When CsY5S8 in C2/m is calculated with r²SCAN+rVV10, the pressure coefficient of the band gap dE_g/dP is -40.3 meV/GPa, the calculated band-gap deformation potential dE_g/d ln V is 1.63 eV, the calculated V(∂Eg^dir/∂V) is 3.12 eV and the bulk modulus of elasticity is 40.4 GPa.
We ran r²SCAN+rVV10 on Ba3FeUSe6 in R-3c and found that its heat of formation is -1.84 eV/atom.
We ran r2SCAN on Ti3TaMn in C2/m and found that its density of states at the Fermi level with spin-orbit coupling is 0.98 per eV per atom and its cohesive energy Ec including the spin-orbit interaction is 4.95 eV/atom.
When TiPdCuZn in F-43m is calculated with r2SCAN, the ε2^inter(0.5 eV) is 51, the ε2^inter(0.75 eV) is 55, the ε2^inter(1 eV) is 29, the ε2^inter(1.25 eV) is 18, the ε2^inter(1.5 eV) is 20 and the ε2^inter(2 eV) is 15.
When TaIrSi in Pnma is calculated with r2SCAN, the σ_abs/V for a small spherical nanoparticle in water at λ = 400–700 nm is 10 μm²/μm³ and the σ_abs/V for a small spherical nanoparticle in water at λ = 700–1350 nm is 2.9 μm²/μm³.
We ran r2SCAN on CrNi2 in I4/mmm and found that its net magnetization is 0.19 T and its electron spin polarisation at εF is -3 %.
We ran r2SCAN on La4NiSi3 in Pmm2 and found that its La 5d orbital occupancy per atom is 2.2, its DOS-weighted average of E − EF over occupied La 5d states is -1.83 eV, its La 4f orbital occupancy per atom is 0.1, its DOS-weighted average of E − EF over occupied La 4f states is -1.47 eV, its Ni 3d orbital occupancy per atom is 8.9 and its DOS-weighted average of E − EF over occupied Ni 3d states is -1.84 eV.
When the 193Ir Mössbauer spectrum of Mg2CoIr5B2 in P4/mbm is calculated with r2SCAN, the average Mössbauer isomer shift (IS) referenced to iridium metal is -0.24 mm/s.